1. α-GaN, hydrogen in an interstitial position adjacent to an iron dopant on a gallium site, charge 0, spin 2, about Cs symmetry, nucleus: Ga with 4 N at 1.92 to 1.96 Å, 3.4 Å from the atom with the most spin: DD-PBE0 on HSE06 geometries e²qQ/h for ⁶⁹Ga -5.47 MHz, spin density integrated over the atom's Voronoi cell 0.011 electrons
2. beta-Ga2O3, oxygen–gallium divacancy, charge 0, spin 1/2, on the Ga site with 4 O at a mean 1.84 Å and the O site with 3 Ga at a mean 1.91 Å, about Cs symmetry, nucleus: Ga with 4 O at 1.81 to 1.89 Å, 3.29 Å from the atom with the most spin, mean of 2 alike: r²SCAN on HSE06 geometries e²qQ/h for ⁶⁹Ga 17.4 MHz, spin density integrated over the atom's Voronoi cell -0.001 electrons
3. monoclinic InGaZnO4 (P2/m, No. 10), zinc on the gallium site adjacent to zinc on the gallium site, Ga and Zn ordered in rows, charge 0, spin 1, about C2h symmetry, nucleus: Ga with 5 O at 1.86 to 2.20 Å, 3.8 Å from the atom with the most spin, mean of 4 alike: HSE06 hybrid DFT e²qQ/h for ⁶⁹Ga 13.2 MHz, η_EFG 0.56, spin density integrated over the atom's Voronoi cell 0.000 electrons, N_d↑ − N_d↓ in the atom's PAW sphere 0.001 electrons